hydrogen-terminated germanium (111) with one Ge-H bond per top-layer atom, etch step (*Ge)3GeH + CF2(g) → (*Ge)2GeH-CF2-*Ge (CF2 inserting into the Ge-Ge back bond), 1.25 nm² surface cell
functional: HSE06-D3(BJ)//r2SCAN+rVV10 with a ωB97M-V cluster correction
remark: not checked against measurements
adsorption energy before reaction (negative if bound): -0.12 eV
reaction energy (from the separated reactants to the product): -0.77 eV

silanol-terminated alpha-cristobalite SiO$_2$ (101) surface, 4.9 OH nm⁻², all single silanols, etch step (*O)3Si(OH) + HI(g) → (*O)3SiI + H2O(g) (HI replacing OH), 1.63 nm² surface cell
functional: r2SCAN+rVV10
remark: not checked against measurements
adsorption energy before reaction (negative if bound): -0.30 eV
reaction energy (from the separated reactants to the separated products): 0.47 eV
reaction energy (from the separated reactants to the separated products, at the best site found): 0.40 eV
reaction energy (from the separated reactants to the adsorbed products, before desorption): -0.10 eV
desorption energy of the gaseous product: 0.57 eV

Si(111) terminated by one H atom per outermost Si atom, reaction Si-H* + SiMe3(NMe2) → Si-SiMe3* + HNMe2 (ligand exchange on a hydrogen-ended surface), 1.15 nm² surface cell
functional: HSE06-D3(BJ)//r2SCAN+rVV10
remark: not checked against measurements
adsorption energy before reaction (negative if bound): -0.51 eV
reaction energy (from the separated reactants to the separated products): -0.10 eV
reaction energy (from the separated reactants to the adsorbed products, before desorption): -0.47 eV
desorption energy of the gaseous product: 0.37 eV

otherwise H-covered 4H-SiC(000-1) with bilayer steps, reaction NH3(g) → NH2* + H* (dissociative adsorption) at two neighbouring atoms of a step's edge (bare Si and bare Si), 2.62 nm² cell
functional: HSE06-D3(BJ)//r2SCAN+rVV10
remark: not checked against measurements; a structure isn't fully relaxed; its electronic state is in doubt
adsorption energy before reaction (negative if bound): -1.31 eV
reaction energy (from the separated reactants to the product): -3.62 eV

F-terminated m-HfO$_2$($\bar{1}$11) (18.3 F nm⁻²), ligand transfer F* + TiCl4 → Cl* + TiFCl3, which hands Cl to a top Hf atom (originally bonded to 5 F and 3 O; already with 1 Cl in place of as many F), 1.31 nm² surface cell
functional: r2SCAN+rVV10
remark: not checked against measurements; the starting surface has a lower form; the surface is metastable, as it has a lower form
adsorption energy before reaction (negative if bound): -0.60 eV
reaction energy (from the separated reactants to the adsorbed products, before desorption): -0.25 eV

β-Si$_3$N$_4$(0001) terminated with 6.0 NH$_2$ and 6.0 NH groups per nm², reaction Hf-N-H* + BCl3 → Hf-N-BCl2* + HCl (next cycle's ligand exchange; following N-H* + HfCl4 → N-HfCl3* + HCl and then N-HfCl3* + NH3 → N-HfCl2(NH2)* + HCl and then N-HfCl2(NH2)* + NH3 → N-HfCl(NH2)2* + HCl and then N-HfCl(NH2)2* + NH3 → N-Hf(NH2)3* + HCl; the grafted Hf is bonded to one N and two NH2 of the surface), 1.50 nm² surface cell
functional: r2SCAN+rVV10
remark: not checked against measurements
adsorption energy before reaction (negative if bound): -2.46 eV
reaction energy (from the separated reactants to the separated products): -1.68 eV
reaction energy (from the separated reactants to the adsorbed products, before desorption): -2.24 eV
desorption energy of the gaseous product: 0.57 eV

(0001) LaF$_3$, ligand transfer F* + SiCl4 → Cl* + SiFCl3, which hands Cl to a top La atom (originally bonded to 9 F; already with 2 Cl in place of as many F), 1.33 nm² surface cell
functional: ωB97M-V//r2SCAN+rVV10
remark: not checked against measurements
adsorption energy before reaction (negative if bound): -0.68 eV

pristine Ru(0001) surface, reaction Pt(MeCp)Me3 → Pt(MeCp)Me2* + Me* (dissociative adsorption), 1.01 nm² surface cell
functional: rev-vdW-DF2//r2SCAN+rVV10
remark: not checked against measurements
adsorption energy before reaction (negative if bound): -0.90 eV
reaction energy (from the separated reactants to the product, at the best site found): -3.08 eV

β-ZrF4(100), ligand transfer F* + Si(CH3)4 → CH3* + SiF(CH3)3, which hands CH3 to a top Zr atom (originally bonded to 6 F), 1.54 nm² cell
functional: HSE06-D3(BJ)//r2SCAN+rVV10
remark: not checked against measurements
adsorption energy before reaction (negative if bound): -0.53 eV
reaction energy (from the separated reactants to the separated products): 0.71 eV
reaction energy (from the separated reactants to the adsorbed products, before desorption): -0.24 eV
desorption energy of the gaseous product: 0.95 eV

(10$\bar{1}$4) NiCl$_2$, ligand transfer Cl* + HCOOH → HCOO* + HCl, which hands HCOO to a top Ni atom (originally bonded to 5 Cl), 1.44 nm² surface cell
functional: HSE06-D3(BJ)//r2SCAN+rVV10
remark: not checked against measurements
adsorption energy before reaction (negative if bound): -0.89 eV
reaction energy (from the separated reactants to the separated products): 0.52 eV
reaction energy (from the separated reactants to the adsorbed products, before desorption): 0.27 eV
desorption energy of the gaseous product: 0.25 eV

bare Ge(001)-2×1 surface, reaction SiH3CH3(g) → SiH2CH3* + H* (dissociative adsorption; SiH2CH3 goes to the Sn atom and H to the Ge atom) at neighbouring atoms of two dimers in one row (bare Ge and bare Sn), 2.56 nm² surface cell
functional: rev-vdW-DF2//r2SCAN+rVV10
remark: not checked against measurements
adsorption energy before reaction (negative if bound): -0.37 eV
reaction energy (from the separated reactants to the product): -0.72 eV

clean Si$_{0.75}$Ge$_{0.25}$(001)-(2×1) strained to Si (−1.0%), reaction SiH2Cl2(g) → SiHCl2* + H* (dissociative adsorption) at the two atoms of one dimer (bare Si and bare Si), 2.36 nm² surface cell
functional: HSE06-D3(BJ)//r2SCAN+rVV10
remark: not checked against measurements; one random arrangement of the alloy
adsorption energy before reaction (negative if bound): -0.58 eV
reaction energy (from the separated reactants to the product): -2.56 eV

Si(110) with H termination away from the reaction site, reaction SiHCl3(g) → SiHCl2* + Cl* (dissociative adsorption) at two bonded surface atoms (bare Ge and bare Ge), 1.25 nm² surface cell
functional: RPBE//r2SCAN+rVV10
remark: not checked against measurements
adsorption energy before reaction (negative if bound): 0.23 eV
reaction energy (from the separated reactants to the product): -0.45 eV

bare a-InGaZnO$_4$, etch step COF2(g) → COF (on 1 Ga and 1 O) + F (on 2 Zn) (COF2 breaking its C-F bond), 1.16 nm² surface cell
functional: rev-vdW-DF2//r2SCAN+rVV10
remark: not checked against measurements; one patch of a glass that a learned potential made; the path starts from an adduct
adsorption energy before reaction (negative if bound): -1.01 eV

bare W(110), reaction RuCp2 → Ru(C5H5)* + C5H5* (dissociative adsorption), 1.13 nm² cell
functional: rev-vdW-DF2//r2SCAN+rVV10
remark: not checked against measurements
adsorption energy before reaction (negative if bound): -0.91 eV
reaction energy (from the separated reactants to the product): -4.47 eV

hydroxylated monoclinic ZrO2(-111), with 4.5 bridging OH per nm², reaction O-H* + Zr(NEtMe)4 → O-Zr(NEtMe)3* + HNEtMe (first ligand exchange), 1.33 nm² cell
functional: r2SCAN+rVV10
remark: not checked against measurements
adsorption energy before reaction (negative if bound): -2.37 eV
reaction energy (from the separated reactants to the separated products): -2.35 eV
reaction energy (from the separated reactants to the separated products, at the best site found): -3.16 eV
reaction energy (from the separated reactants to the adsorbed products, before desorption): -3.01 eV
desorption energy of the gaseous product: 0.66 eV

a-Al$_2$O$_3$ with 7.2 F/nm², ligand transfer F* + SiCl2(CH3)2 → Cl* + SiFCl(CH3)2, which hands Cl to a top Al atom (originally bonded to 2 O and 2 F), 1.11 nm² surface cell
functional: HSE06-D3(BJ)//r2SCAN+rVV10
remark: not checked against measurements; one patch of a glass that a learned potential made; the surface is metastable, as it has a lower form
adsorption energy before reaction (negative if bound): -0.87 eV
reaction energy (from the separated reactants to the separated products): -0.25 eV
reaction energy (from the separated reactants to the adsorbed products, before desorption): -0.97 eV
desorption energy of the gaseous product: 0.73 eV

clean AlN(11-20), reaction H2O(g) → OH* + H* (dissociative adsorption; OH goes to the Al atom and H to the N atom) at two bonded surface atoms (bare Al and bare N), 1.07 nm² cell
functional: HSE06-D3(BJ)//r2SCAN+rVV10
remark: not checked against measurements
adsorption energy before reaction (negative if bound): -1.92 eV
reaction energy (from the separated reactants to the product, at the best site found): -2.18 eV

(100) HfF$_4$, ligand transfer F* + BCl3 → Cl* + BFCl2, which hands Cl to a top Hf atom (originally bonded to 6 F), 1.52 nm² surface cell
functional: RPBE//r2SCAN+rVV10
remark: not checked against measurements
adsorption energy before reaction (negative if bound): 0.53 eV
reaction energy (from the separated reactants to the separated products): -0.18 eV
reaction energy (from the separated reactants to the adsorbed products, before desorption): 0.61 eV
desorption energy of the gaseous product: -0.79 eV

amorphous Si2N2O with 1.7 NH2, 3.4 OH and 3.4 NH per nm², etch step (*NH)2(*O)SiF + HF(g) → (*NH)2SiF2 + *OH (HF breaking the Si-O back bond), at the Si that starts bonded to F at 1.59, O at 1.64, N at 1.69 and N at 1.71 Å, whose 1.64 Å bond breaks, 1.18 nm² cell
functional: HSE06-D3(BJ)//r2SCAN+rVV10
remark: not checked against measurements; one patch of a glass that a learned potential made; one site of one small amorphous model; the surface is metastable, as it has a lower form
adsorption energy before reaction (negative if bound): -0.40 eV
reaction energy (from the separated reactants to the product, at the best site found): -0.71 eV